Task: estimate the r²SCAN result for vacancy-mediated silver diffusion in hexagonal niobium disilicide (P6₂22) (replacing silicon, with a silicon-site vacancy as its partner) (remark: not checked against measurements).
Answer: vacancy–solute binding energy, positive for attraction 0.27 eV